Calculated properties

orthorhombic MoW<sub>2</sub>NbS<sub>8</sub> [Pmm2], neutral S<sub>W</sub> (site 1 of 2), 24 atoms per supercell by GFN1-xTB (tight binding) => near-Fermi-level density of states (DOS, window half-width ≈ 0.4 eV) 0.247 states/eV per atom
β-brass (ZnCu) [Pm-3m] by GGA-PBEsol => near-Fermi-level density of states (DOS, window half-width ≈ 0.4 eV) 0.256 states/eV per atom
tetragonal Ru<sub>2</sub>LaSi<sub>2</sub> [I4/mmm] by rev-vdW-DF2 => near-Fermi-level density of states (DOS, window half-width ≈ 0.4 eV) 0.470 states/eV per atom
tetragonal AlNaSi [P4/nmm], neutral O<sub>i</sub>, 24 atoms per supercell by rSCAN => near-Fermi-level density of states (DOS, window half-width ≈ 0.4 eV) 0.130 states/eV per atom